{"formula": "amorphous Si3N4 with 4.3 NH2 and 4.3 NH per nm²", "case": "reaction N-H* + RuCp2 → N-Ru(C5H5)* + CpH (RuCp2 = bis(cyclopentadienyl)ruthenium) at a full inhibitor layer of acetylacetone (enol) (bound by Hacac + NH2* → C5H7O2* + NH3; 3.4 per nm²), less one molecule per cell,, 1.16 nm² cell, gas at 10 Pa", "xc": "transition-state theory on optB88-vdW//r2SCAN+rVV10", "remark": "not checked against measurements; its edge-sharing tetrahedra may be unusually reactive; one patch of a glass that a learned potential made; the slab has a lower form; with estimated vibrations", "Arrhenius activation energy of the reaction from the adsorbed state (250 °C) [eV]": 3.32, "log10 of the rate constant of the reaction from the adsorbed state in s⁻¹ (250 °C)": -20.2, "log10 of the reverse rate constant in s⁻¹ (250 °C)": 9.0, "log10 of the reaction probability per collision (250 °C)": -28.9}
{"formula": "hydroxylated α-cristobalite SiO2(101) (4.9 single silanols/nm²)", "case": "reaction O-H* + Ru(EtCp)2 → O-Ru(EtCp)* + EtCpH (Ru(EtCp)2 = bis(ethylcyclopentadienyl)ruthenium) at a full inhibitor layer of (dimethylamino)trimethylsilane (bound by SiMe3(NMe2) + H* → SiC3H9* + C2H7N; 2.5 per nm²), at a gas pressure of 10 Pa, in a 1.63 nm² simulation cell", "xc": "transition-state theory on rev-vdW-DF2//r2SCAN+rVV10", "remark": "not checked against measurements; a higher saddle may lie on the way; with estimated vibrations", "Arrhenius activation energy of the reaction from the adsorbed state (250 °C) [eV]": 3.81, "log10 of the rate constant of the reaction from the adsorbed state in s⁻¹ (250 °C)": -25.6, "log10 of the reverse rate constant in s⁻¹ (250 °C)": 7.0, "log10 of the reaction probability per collision (250 °C)": -39.6}
{"formula": "amorphous Al2O3 surface with an OH density of 7.2 nm⁻²", "case": "reaction OH* + AcOH → OAc* + H2O (AcOH = acetic acid), at a gas pressure of 10 Pa, in a 1.11 nm² simulation cell", "xc": "transition-state theory on ωB97M-V//r2SCAN+rVV10", "remark": "r2SCAN+rVV10 missed its lab check on sticking probabilities; includes a surface proton's move; one patch of a glass that a learned potential made; the slab has a lower form; with estimated vibrations", "Arrhenius activation energy of the reaction from the adsorbed state (250 °C) [eV]": 0.60, "log10 of the rate constant of the reaction from the adsorbed state in s⁻¹ (250 °C)": 7.6}
{"formula": "clean Ru(0001) surface", "case": "reaction Ru(chd)(CO)3 → Ru(chd)(CO)3* (between the inhibitors; Ru(chd)(CO)3 = tricarbonyl(1,3-cyclohexadiene)ruthenium) at a full inhibitor layer of 3-hexyne (bound by hexyne → C6H9* + ½ H2; 3.2 per nm²), less one molecule per cell,, at a gas pressure of 10 Pa, in a 1.57 nm² simulation cell", "xc": "transition-state theory on optB88-vdW//r2SCAN+rVV10", "remark": "not checked against measurements; from a constrained structure, not a true saddle; the inhibitors move aside, over an unknown barrier; the top may be a constrained point on the way into the layer; with estimated vibrations", "Arrhenius activation energy of the reaction from the adsorbed state (250 °C) [eV]": 0.59, "log10 of the rate constant of the reaction from the adsorbed state in s⁻¹ (250 °C)": 4.9, "log10 of the reaction probability per collision (250 °C)": -7.4}
{"formula": "amorphous HfO2 surface with an OH density of 6.7 nm⁻²", "case": "reaction [C5H7O2]* + HfCp(NMe2)3 → NMe2* + [C5H7O2]Hf(C5H5)(NMe2)2* (HfCp(NMe2)3 = (cyclopentadienyl)tris(dimethylamido)hafnium) at a full inhibitor layer of acetylacetone (enol) (bound by Hacac + OH* → C5H7O2* + H2O; 3.3 per nm²), at a gas pressure of 10 Pa, in a 1.19 nm² simulation cell", "xc": "transition-state theory on r2SCAN+rVV10", "remark": "not checked against measurements; a higher saddle may lie on the way; from a constrained structure, not a true saddle; one patch of a glass that a learned potential made; with estimated vibrations", "Arrhenius activation energy of the reaction from the adsorbed state (250 °C) [eV]": 2.17, "log10 of the prefactor of the reaction from the adsorbed state in s⁻¹ (250 °C)": 8.1, "log10 of the rate constant of the reaction from the adsorbed state in s⁻¹ (250 °C)": -12.8, "log10 of the reverse rate constant in s⁻¹ (250 °C)": 3.0, "log10 of the forward rate per site in s⁻¹, ignoring the reverse reaction (250 °C)": -21.8}
{"formula": "clean W(110) surface", "case": "reaction HfCl4 → HfCl3* + Cl* at a full inhibitor layer of butylamine (bound by BuNH2 → C4H10N* + ½ H2; 6.1 per nm²), at a gas pressure of 10 Pa, in a 1.48 nm² simulation cell", "xc": "transition-state theory on rev-vdW-DF2//r2SCAN+rVV10", "remark": "not checked against measurements; a higher saddle may lie on the way; from a constrained structure, not a true saddle; the top may be a constrained point on the way into the layer; with estimated vibrations", "Arrhenius activation energy of the reaction from the adsorbed state (250 °C) [eV]": 3.46, "log10 of the rate constant of the reaction from the adsorbed state in s⁻¹ (250 °C)": -21.6, "log10 of the reverse rate constant in s⁻¹ (250 °C)": 0.0, "log10 of the forward rate per site in s⁻¹, ignoring the reverse reaction (250 °C)": -32.2}
{"formula": "bare TiN(100)", "case": "reaction Ru(EtCp)(dmpd) → Ru(dmpd)* + EtCp* (Ru(EtCp)(dmpd) = (2,4-dimethylpentadienyl)(ethylcyclopentadienyl)ruthenium) at a full inhibitor layer of butanethiol (bound by BuSH → C4H9S* + ½ H2; 5.6 per nm²), 1.78 nm² cell, gas at 10 Pa", "xc": "transition-state theory on optB88-vdW//r2SCAN+rVV10", "remark": "not checked against measurements; a structure isn't fully relaxed; a surface atom is drawn up, over an unknown barrier; from a constrained structure, not a true saddle; its electronic state is in doubt; the inhibitors move aside, over an unknown barrier; the reference layer relaxed to a lower form; with estimated vibrations", "Arrhenius activation energy of the reaction from the adsorbed state (250 °C) [eV]": 7.68, "log10 of the rate constant of the reaction from the adsorbed state in s⁻¹ (250 °C)": -60.1, "log10 of the reaction probability per collision (250 °C)": -74.1}
{"formula": "clean Mo(110) surface", "case": "reaction HfCl4 → HfCl3* + Cl* at a full inhibitor layer of butylphosphonic acid (bound by BuPO3H2 → PC4H10O3* + ½ H2; 5.9 per nm²), at a gas pressure of 10 Pa, in a 1.54 nm² simulation cell", "xc": "transition-state theory on optB88-vdW//r2SCAN+rVV10", "remark": "not checked against measurements; a higher saddle may lie on the way; an inhibitor lifts off the surface, over an unknown barrier; from a constrained structure, not a true saddle; includes a rearrangement of the surface; the inhibitors move aside, over an unknown barrier; the top may be a constrained point on the way into the layer; with estimated vibrations", "Arrhenius activation energy of the reaction from the adsorbed state (250 °C) [eV]": 1.44, "log10 of the rate constant of the reaction from the adsorbed state in s⁻¹ (250 °C)": -1.4, "log10 of the forward rate per site in s⁻¹, ignoring the reverse reaction (250 °C)": -10.3}